| Compound | System | Functional | Remark | Result |
|---|---|---|---|---|
| amorphous InGaZnO4 containing an Cl_i defect | site-averaged, E_F at the CBM, relative to ½Cl2 | DD-PBE0 | a learned potential made the glass; not checked against measurements | E_f (q = -1) -1.13 eV |
| star-C4 adsorbed on Al/Ir-terminated IrAl(110) | star-C4: three bare carbon atoms around a fourth | optB88-vdW//rev-vdW-DF2 | the same calculation in rev-vdW-DF2 missed its lab check | formation energy referenced to gas-phase CH4 and H2 9.34 eV |
| cyclo-C(CC)CHCH(O)CHCH adsorbed on Ru(10-11) | - | r2SCAN+rVV10//rev-vdW-DF2 | the same calculation in rev-vdW-DF2 missed its lab check | formation energy taking CH4(g), H2O(g) and H2(g) as reference states 7.24 eV |
| Al(CH3)2Cl2 adsorbate on the Al/Ni-terminated NiAl(110) facet | - | r2SCAN+rVV10//rev-vdW-DF2 | the same calculation in rev-vdW-DF2 missed its lab check | E_f (vs. Al(s), CH4(g), HCl(g), H2(g)) -2.03 eV |
| SiI2N(CH3)2 on Si-terminated Mo3Si(110) | - | rev-vdW-DF2 | this method missed its lab check; some starts fell apart, so it may be short-lived | formation energy w.r.t. CH4(g), NH3(g), SiH4(g), HI(g) and H2(g) -2.26 eV |
| Al(N(CH3)2) adsorbed on Al/Co-terminated CoAl(110) | - | optB88-vdW//rev-vdW-DF2 | the same calculation in rev-vdW-DF2 missed its lab check | E_f (vs. Al(s), CH4(g), NH3(g), H2(g)) -0.14 eV |
| CH3C(O)CHC(CH2)O adsorbed on Pt(111) | - | rev-vdW-DF2 | this method missed its lab check | formation energy taking CH4(g), H2O(g) and H2(g) as reference states 5.04 eV |
| Me-amd adsorbed on Ni/Si-terminated NiSi(111) | Me-amd: N,N'-dimethylacetamidinate | r2SCAN+rVV10//rev-vdW-DF2 | the same calculation in rev-vdW-DF2 missed its lab check | formation energy taking CH4(g), NH3(g) and H2(g) as reference states 2.70 eV |